Calculations on the (010) surface of lithium azide (LiN3) in C2/m (8.2 Å film) with HSE06 yield a calculated lowest direct bandgap of 5.191 eV.